DFT results

CHOH adsorbed on Rh(111) by r2SCAN+rVV10//rev-vdW-DF2 (remark: the same calculation in rev-vdW-DF2 missed its lab check; the slab's lower magnetic state isn't used) => formation energy (against CH4(g), H2O(g) and H2(g)) 1.27 eV